{"formula": "rearranged form of amorphous SiO2 with free OH, then modified (added HCl: 2.8 per nm²)", "case": "recoil ejection of HCl from the surface, kick along the outward normal to the group HCl as a whole, which has no covalent bonds to the surface and whose Cl lies 1.35 Å below the highest atom, 1.45 nm² cell at 0 K", "xc": "r2SCAN", "remark": "a learned potential made the glass", "Cl-H interatomic distance within the group, before the kick [Å]": 1.36, "H-O distance at its nearest contact with the surface (before the kick) [Å]": 1.53, "Q_Bader(group) before recoil [e]": -0.04, "Bader charge on the kicked Cl atom before the kick [e]": -0.52}